Simulation summary

DFT-r2SCAN predicts that the (010) surface plane of orthorhombic Ca2PdCuAl4 (space group Amm2) (6.2-Å-thick slab) has a work function of 3.65 eV.
DFT-HSE06 gives the (100) surface plane of tetragonal YRuSi (space group P4/nmm) (6.2-Å-thick slab) a work function of 3.78 eV.